Computed values

## Sc₆Ni₂Ru (space group Immm, No. 71)
r²SCAN results
E_form: -0.37 eV atom⁻¹

## Li₃CuHf₂Se₆ (space group C2/m, No. 12)
r²SCAN results
E_form: -1.30 eV atom⁻¹

## FeCo₆ (space group R3̄m, No. 166)
r²SCAN results
E_form: -0.05 eV atom⁻¹

## Sr₃MgBr₈ (space group C222, No. 21)
r²SCAN+rVV10 results
E_form: -2.16 eV atom⁻¹

## YTh2P3 (space group Immm)
r²SCAN results
E_form: -1.78 eV atom⁻¹

## La2Ni2Zn (space group C2/c)
r²SCAN results
E_form: -0.32 eV atom⁻¹

## MoFe₆Al₅ (space group Cmmm, No. 65)
r²SCAN results
E_form: -0.14 eV atom⁻¹

## Zr₂Co₁₅Ni₂ (space group R3̄m, No. 166)
r²SCAN results
E_form: -0.07 eV atom⁻¹

## PdCuAl2 (space group P4/mmm)
r²SCAN results
E_form: -0.57 eV atom⁻¹

## LuRh₃C (space group Pm3̄m, No. 221)
r²SCAN results
E_form: -0.58 eV atom⁻¹

## RbLaNb₂O₇ (space group Imma, No. 74)
r²SCAN results
E_form: -3.10 eV atom⁻¹

## Hf₃Fe₂Zn (space group P4/mmm, No. 123)
r²SCAN results
E_form: -0.18 eV atom⁻¹

## La₂Zn₄Ga₃Si (space group P4̄m2, No. 115)
r²SCAN results
E_form: -0.54 eV atom⁻¹

## Ca3PdAg2 (space group P4/mmm)
r²SCAN results
E_form: -0.41 eV atom⁻¹

## Cs₃(SeO₄)₂ (space group C2, No. 5)
r²SCAN results
E_form: -1.28 eV atom⁻¹

## Sc4CoRh2In (space group R-3m)
r²SCAN results
E_form: -0.68 eV atom⁻¹